First-principles data

Co segregated to the coincidence interface between Ru(0001) and N-terminated wurtzite AlN(000$\bar{1}$), area per solute 0.76 nm², supercell with 4:3 surface cells, rotation angle 30°, in-plane strains in AlN of 0.5% and 0.5%; RPBE (remark: the same calculation in r2SCAN missed its lab check; an idealized interface, with no sites tried inside the AlN; includes a transfer of charge that parted faces wouldn't have); Rice-Wang change in work of separation per solute atom, solute on the AlN fracture surface (negative if embrittling) -0.75 eV
interstitial F at the metastable form of the coincidence interface of C54 TiSi2(001) with N-terminated wurtzite AlN(000-1), one solute atom per 0.79 nm², matched at 4:9 surface cells, rotated by 0.1°, AlN strained by 2.5% and 1.9%, with a the shortest axis and c the longest; r²SCAN (remark: this method missed its lab check; an idealized interface, with no sites tried inside the AlN; the clean interface may be only metastable; a lower, rearranged form on a fracture surface isn't counted; the conductor would break within itself first; includes a transfer of charge that parted faces wouldn't have); Rice-Wang change in work of separation per solute atom, solute on the AlN fracture surface (negative if embrittling) 1.51 eV; solute-induced change in the work of separation per unit area, with the solute left on the AlN fracture surface 0.31 J m⁻²
Sc-doped Cu Σ5 (310)[001] symmetric tilt grain boundary (fcc), one segregated atom for every 0.81 nm² of boundary; r²SCAN (remark: only its sign was checked against measurements); Rice-Wang strengthening energy per solute atom (positive = strengthening, negative = embrittling), solute left at its as-cleaved site 0.80 eV; solute-induced change in work of separation, without solute migration to a more stable surface site 0.16 J m⁻²
interstitial B atom at the 3C-SiC(111)/tetragonal WSi$_2$(110) coincidence interface with Si termination on the SiC side, area per solute 0.71 nm², supercell with 4:9 surface cells, rotation angle 0.2°, in-plane strains in SiC of -1.7% and -2.5%; r²SCAN (remark: this method missed its lab check; an idealized interface, with no sites tried inside the SiC); Rice-Wang change in work of separation per solute atom, solute on the WSi$_2$ fracture surface (negative if embrittling) -0.17 eV; solute-induced change in the work of separation per unit area, with the solute left on the WSi$_2$ fracture surface -0.04 J m⁻²
tungsten at the Σ3 (110) twist boundary in body-centered cubic molybdenum, one segregated atom for every 0.84 nm² of boundary; GGA-PBEsol (remark: only its sign in r2SCAN was checked against measurements); Rice-Wang change in work of separation per solute atom, solute at its most stable site on either fracture surface (negative if embrittling) 0.00 eV
N at the [1$\bar{1}$00](11$\bar{2}$2) STGB in hcp Ru (tilt axis [1$\bar{1}$00], boundary plane (11$\bar{2}$2)), one segregated atom for every 0.95 nm² of boundary; r²SCAN (remark: only its sign was checked against measurements; the host has moments that may be an artifact); Rice-Wang change in work of separation per solute atom, solute at its most stable site on either fracture surface (negative if embrittling) -2.14 eV; solute-induced change in work of separation, with the solute at its most stable site on either fracture surface -0.36 J m⁻²
S on the Al sublattice at the Σ3 (112)[1$\bar{1}$0] symmetric tilt GB of Cu3Au-structured Al$_3$Sc, one segregated atom for every 1.64 nm² of boundary; r²SCAN (remark: not checked against measurements; the host has moments that may be an artifact; the cut leaves faces that lie above the crystal's plain ones); Rice-Wang strengthening energy per solute atom (positive = strengthening, negative = embrittling), solute left at its as-cleaved site -1.34 eV; solute-induced change in work of separation, without solute migration to a more stable surface site -0.13 J m⁻²; E$_{seg}$^FS (substitutional in bulk Al$_3$Sc → as-cleaved surface site, negative = bound) -2.86 eV
Ti at the Ir/TiN coincidence interface (Ir(111) ∥ TiN(111), Ti-terminated), area per solute 1.02 nm², supercell with 16:13 surface cells, rotation angle 13.9°, in-plane strains in TiN of 0.8% and 0.8%; RPBE (remark: the same calculation in r2SCAN missed its lab check; an idealized interface, with no sites tried inside the TiN; the conductor would break within itself first); Rice-Wang change in cleavage work per impurity atom (negative when embrittling), impurity left on the Ir side of the cleaved interface -0.43 eV
Si substituting for Ni at the coincidence interface of NiAl(110) with Si-terminated 3C-SiC(111), area per solute 1.16 nm², supercell with 10:14 surface cells, rotation angle 10.9°, in-plane strains in SiC of 1.4% and -0.6%; r²SCAN (remark: this method missed its lab check; an idealized interface, with no sites tried inside the SiC; includes a transfer of charge that parted faces wouldn't have); Rice-Wang change in work of separation per solute atom, solute on the SiC fracture surface (negative if embrittling) -0.71 eV; solute-induced change in the work of separation per unit area, with the solute left on the SiC fracture surface -0.10 J m⁻²
Ti on the W site at the (114)[1$\bar{1}$0] symmetric tilt grain boundary in C11b WSi$_2$, one segregated atom for every 0.82 nm² of boundary; RPBE (remark: not checked against measurements); Rice-Wang change in work of separation per solute atom, solute at its most stable site on either fracture surface (negative if embrittling) -0.27 eV
interstitial O at the coincidence interface of Al-terminated θ-CuAl2(001) with Ti(0001), one solute atom per 1.08 nm², with Ti strained 0.1% and -3.6% to fit a 3:15 surface-cell match at 15° rotation; RPBE (remark: the same calculation in r2SCAN missed its lab check; an idealized interface, with no sites tried inside the Ti; the partner has distorted; the interface was relaxed in a higher electronic state; the fracture surfaces are metastable; the conductor would break within itself first); Rice-Wang change in cleavage work per impurity atom (negative when embrittling), impurity left on the Ti side of the cleaved interface -1.17 eV
S substituting for Si at the coincidence interface of tetragonal WSi$_2$(110) with Ti-terminated TiN(111), area per solute 0.71 nm², supercell with 4:9 surface cells, rotation angle 0.2°, in-plane strains in TiN of 1.2% and 0.4%; r²SCAN (remark: this method missed its lab check; an idealized interface, with no sites tried inside the TiN; the conductor would break within itself first); Rice-Wang change in work of separation per solute atom, solute on the WSi$_2$ fracture surface (negative if embrittling) -1.50 eV; solute-induced change in the work of separation per unit area, with the solute left on the WSi$_2$ fracture surface -0.34 J m⁻²
B substituting for Si at the coincidence interface of Si-terminated NiSi2(111) with Ti-terminated TiN(111), one solute atom per 0.88 nm², matched at 7:12 surface cells, rotated by 10.9°, TiN strained by -2.8% and -2.8%; GGA-PBEsol (remark: the same calculation in r2SCAN missed its lab check; an idealized interface, with no sites tried inside the TiN; the conductor would break within itself first); Rice-Wang change in work of separation per solute atom, solute on the TiN fracture surface (negative if embrittling) 0.88 eV
interstitial B at the (011) twin boundary in C54 TiSi$_2$, 1 solute atom per 1.13 nm², axes chosen with a < b < c; GGA-PBEsol (remark: not checked against measurements; the fracture surfaces are metastable); Rice-Wang strengthening energy per solute atom (positive = strengthening, negative = embrittling), solute left at its as-cleaved site -0.60 eV
C1 (CaF2-type) CoSi$_2$ with P substituted on Co sites at the Σ11 (113)[1$\bar{1}$0] symmetric tilt grain boundary, one segregated atom for every 0.94 nm² of boundary; GGA-PBEsol (remark: not checked against measurements; the fracture surfaces are metastable); Rice-Wang change in work of separation per solute atom, solute at its most stable site on either fracture surface (negative if embrittling) -1.74 eV
interstitial N at the coincidence interface of tetragonal MoSi2(110) with Ti-terminated TiN(111), one solute atom per 0.71 nm², matched at 4:9 surface cells, rotated by 0.1°, TiN strained by 0.9% and 0.6%; RPBE (remark: the same calculation in r2SCAN missed its lab check; an idealized interface, with no sites tried inside the TiN; the conductor would break within itself first); Rice-Wang change in work of separation per solute atom, solute on the MoSi$_2$ fracture surface (negative if embrittling) -0.84 eV